Calculated properties

Calculations on orthorhombic Al13Zn3 (#38) with DFT (r2SCAN) yield an absorption cross section per particle volume (C_abs/V) for a small sphere immersed in water, 400 to 700 nm of 3.2 μm²/μm³ and an absorption cross section per particle volume (C_abs/V) for a small sphere immersed in water, 700 to 1350 nm of 1.0 μm²/μm³.